First-principles data

VMo$_{7}$ [No. 123] by HSE06 -> density of states within about 0.4 eV of the Fermi energy 0.406 states/eV per atom
AgPtCu$_{10}$ [No. 139] by HSE06 -> density of states within about 0.4 eV of the Fermi energy 0.216 states/eV per atom, mixing enthalpy with respect to P4/mmm AgCu$_{5}$ and P4/mmm PtCu$_{5}$ -2.471 meV per atom
In3GaPSb3 [R3m], Si substituting for P, 1 in 4 by PBEsol -> density of states within about 0.4 eV of the Fermi energy 0.161 states/eV per atom
TaW$_{3}$Se$_{6}$Te$_{2}$ [No. 156], Se-site As (site 6 of 6), 1/18 substitution by rVV10 -> density of states within about 0.4 eV of the Fermi energy 0.379 states/eV per atom
Sc5Si2Sb [Fmmm] by r2SCAN+SOC -> density of states within about 0.4 eV of the Fermi energy 1.098 states/eV per atom
La$_{6}$YS$_{8}$ [No. 139], neutral interstitial Y, supercell size: 30 atoms by TM -> density of states within about 0.4 eV of the Fermi energy 0.498 states/eV per atom
Y$_{3}$NiSn$_{5}$ [No. 157] by PBEsol -> density of states within about 0.4 eV of the Fermi energy 0.600 states/eV per atom
TaMoN [No. 129], Ta-site Mn, 1/8 substitution by r2SCAN+rVV10 -> density of states within about 0.4 eV of the Fermi energy 0.281 states/eV per atom, spin polarization near the Fermi level 10.47 %, M$_{tot}$ per cell 4.176 μ_B, largest local spin magnetic moment μ$_{spin}$ 3.956 μ_B
SrRu$_{2}$SiP [No. 107] by r²SCAN -> density of states within about 0.4 eV of the Fermi energy 0.418 states/eV per atom
HfAlC$_{2}$ [No. 123] by optB88-vdW -> density of states within about 0.4 eV of the Fermi energy 0.533 states/eV per atom
In$_{3}$GaNAs$_{3}$ [No. 1], Ga-site Pb, 1/4 substitution by r2SCAN-L -> density of states within about 0.4 eV of the Fermi energy 0.118 states/eV per atom
LaPt$_{2}$Zn$_{3}$ [No. 191], Zn-site Ni, 1/18 substitution by r²SCAN -> density of states within about 0.4 eV of the Fermi energy 0.441 states/eV per atom
Sc$_{3}$Ir$_{2}$Co [No. 164], neutral Ir vacancy defect (site 2 of 3), supercell size: 36 atoms by r²SCAN -> density of states within about 0.4 eV of the Fermi energy 0.432 states/eV per atom, spin polarization near the Fermi level -4.53 %, M$_{tot}$ per cell 2.91 μ_B, largest local spin magnetic moment μ$_{spin}$ 1.359 μ_B
Ca$_{3}$Ni$_{2}$Zn$_{2}$Sb$_{4}$ [No. 164], neutral antisite Zn on the Ca sublattice (9-fold site), supercell size: 33 atoms by HSE06 -> density of states within about 0.4 eV of the Fermi energy 0.364 states/eV per atom
TiTa$_{2}$Nb$_{6}$ [No. 12], neutral Ti vacancy defect, supercell size: 36 atoms by HISS -> density of states within about 0.4 eV of the Fermi energy 1.065 states/eV per atom
Re3P4 [P-1], neutral P vacancy (next to 1 P and 4 Re), 35-atom cell by r2SCAN+SOC -> density of states within about 0.4 eV of the Fermi energy 0.402 states/eV per atom
ScCu$_{2}$Al [No. 225] by r²SCAN -> density of states within about 0.4 eV of the Fermi energy 0.369 states/eV per atom
ordered Mg$_{0.5}$Zn$_{0.5}$La [No. 123], La-site Zr, 1/16 substitution by HSE06 -> density of states within about 0.4 eV of the Fermi energy 0.756 states/eV per atom
L12-ordered Fe$_{3}$Pt, Pt-site Zn, Zn doping level: 25% by r²SCAN -> density of states within about 0.4 eV of the Fermi energy 0.774 states/eV per atom, spin polarization near the Fermi level -69.29 %, M$_{tot}$ per cell 36.26 μ_B, largest local spin magnetic moment μ$_{spin}$ 3.067 μ_B
ScHf$_{2}$N$_{3}$ [No. 164], Hf-site Zr, 1/8 substitution by PBEsol -> density of states within about 0.4 eV of the Fermi energy 0.268 states/eV per atom
filled skutterudite BaPt$_{4}$Ge$_{12}$, Pt-site Pd, 1/8 substitution by HSE06 -> density of states within about 0.4 eV of the Fermi energy 0.409 states/eV per atom
La$_{8}$Rh$_{5}$Co [No. 82], Rh-site Mn (site 1 of 2), 1/10 substitution by HSE12 (remark: doubtful: the cells may be in different spin or electronic states, so their differences needn't come from the stated change) -> density of states within about 0.4 eV of the Fermi energy 0.527 states/eV per atom
9R-BaRuO$_{3}$ [No. 166], Ru-site Nb (site 1 of 2), 1/6 substitution by PBEsol -> density of states within about 0.4 eV of the Fermi energy 0.513 states/eV per atom
HfTa$_{2}$Nb$_{2}$C$_{5}$ [No. 12] by r2SCAN+SOC -> density of states within about 0.4 eV of the Fermi energy 0.303 states/eV per atom